[PBEsol] Sc2Pd3Sn2 [#160], (11-20) face, 6.8 Å slab: electron work function = 4.0 eV
[PBEsol] A15 niobium-germanium, niobium-site zinc (Zn_{Nb}), sublattice concentration 1/24: N(E) within ~0.4 eV of E_F = 0.893 states/eV per atom
[r²SCAN+SOC] SrIr2As2 [#139] (remark: doubtful: it includes the strain energy of another functional's geometry): E_form = -0.7 eV per atom
[rSCAN] Cu2ZnGa2Se3S2 [#8] (remark: doubtful: it includes the strain energy of another functional's geometry): E_form = -0.7 eV per atom
[r2SCAN] Sc4Cu2GaAl [#166], aluminum-site silicon (Si_{Al}), sublattice concentration 1/4: a-axis lattice constant = 4.670 Å, lattice constant c = 22.90 Å, mean dopant-site bond length (CN = 14) = 3.061 Å, relative change in mean atomic volume = -0.886 %
[PBEsol+DMFT] MgCrGaS4 [#74], neutral magnesium vacancy (V_{Mg}), 28 atoms/cell: largest long-lived d-shell local moment in the paramagnetic state = 3.047 μ_B, instantaneous d-shell moment (maximum over sites) = 3.288 μ_B
[r2SCAN] CaPb2Te3 [#71], (010) face, 16.0 Å slab: surface energy σ = 0.3 J/m^2
[WC] Ba3SrO4 [#38] (remark: doubtful: it includes the strain energy of another functional's geometry): excess enthalpy over a mechanical mixture of P42/mnm BaO and P42/mnm SrO = 8.717 meV atom⁻¹
[HSE06] LaNb2Al4 [#139], (100) face, 10.5 Å slab: calculated band gap E_g = 0.0 eV
[r2SCAN] SrAuBi [#187]: a-axis lattice constant = 4.808 Å, lattice constant c = 4.596 Å, mass density = 8.907 g/cc, mean nearest-neighbour distance = 3.052 Å, minimum nearest-neighbour distance = 2.776 Å
[PBEsol] Y3Pt2AuZn3 [P-62m], (10-10) surface, 6.3 Å film: surface energy σ = 1.6 J/m^2
[r²SCAN+rVV10+SOC] Y2PdGa7 [#115], gallium-site aluminum (Al_{Ga}) (site 2 of 5), sublattice concentration 1/28 (remark: doubtful: it includes the strain energy of another functional's geometry): ΔE_sub = 0.0 eV